| crystal | symmetry | case | method | remark | energy relative to the R3 order [meV/atom] |
|---|---|---|---|---|---|
| Al3GaO6 | R32 | - | PBEsol | - | 6.807 |
| cadmium manganese titanium oxide CdMnTi2O6 | R-3 | R-3 order with 100% unlike pairs | PBE+rVV10L+U | doubtful: it includes the strain energy of another functional's geometry | 3.084 |
| scandium indium gallium oxide ScIn2GaO6 | R-3 | R-3 order with 100% unlike pairs | PBEsol | doubtful: it includes the strain energy of another functional's geometry | 3.197 |
| Na2NbSbO6 | R-3 | R-3 order with 0% unlike pairs | vdW-DF | doubtful: it includes the strain energy of another functional's geometry | -47.55 |
| Ga3AlO6 | R32 | R32 order with 50% unlike pairs | MACE-MPA-0 (machine-learned potential) | - | 7.265 |
| Sc3GaO6 | R-3 | - | PBEsol | doubtful: it includes the strain energy of another functional's geometry | -6.430 |
| KLiNb2O6 | R3m | R3m order with 70% unlike pairs | RPBE | doubtful: it includes the strain energy of another functional's geometry | 155.1 |
| InGa3O6 | R-3 | R-3 order with 12% unlike pairs | PBE | doubtful: it includes the strain energy of another functional's geometry | 2.698 |
| scandium indium gallium oxide Sc2InGaO6 | R-3 | R-3 order with 100% unlike pairs | LDA | - | 9.621 |
| Li2SbAsO6 | R-3 | R-3 order with 100% unlike pairs | PBEsol | - | 0.919 |
| zinc zirconium titanium oxide Zn2ZrTiO6 | R-3 | R-3 order with 0% unlike pairs | MACE-MPA-0 (machine-learned potential) | - | 12.18 |
| CdP2SnS6 | R-3 | R-3 order with 100% unlike pairs | optB88-vdW | doubtful: it includes the strain energy of another functional's geometry | 1.253 |
| scandium aluminum oxide ScAl3O6 | R-3 | - | PBE | doubtful: it includes the strain energy of another functional's geometry | 14.40 |
| In3GaO6 | R32 | R32 order with 38% unlike pairs | r²SCAN+D4 | doubtful: it includes the strain energy of another functional's geometry | 0.967 |
| scandium indium oxide ScIn3O6 | R32 | R32 order with 50% unlike pairs | LDA | doubtful: it includes the strain energy of another functional's geometry | 0.922 |
| TlInV2O6 | R-3 | R-3 order with 0% unlike pairs | optB86b-vdW | doubtful: it includes the strain energy of another functional's geometry | 13.60 |